Simulation summary

According to HSE, triclinic Mn1 Ni36 O40 Zn3 in P-1, No. 2 has a mass density of 6.78 g/cm³ and a decomposition energy (negative if stable) of 14 meV per atom. According to r²SCAN, trigonal Ag8 Al7 Nb1 O16 in P-3m1, No. 164 has a mean atomic volume of 11.5 Å³ per atom. At the r2SCAN+rVV10 level, rhombohedral Se8 Sn1 Ti4 in R-3m, No. 166 shows a theoretical E_gap of 0.00 eV. According to the study of a defect (r2SCAN, against HSE06's band edges), C at an interstitial site in cubic Ge1 In4 S4 in Pa-3, No. 205 has a defect formation energy (DFE) with E_F at the center of the band gap, under defect-favoring growth conditions of 4.25 eV and an interstitial E_f at E_F = E_g/2 (elemental chemical potential) of 4.25 eV.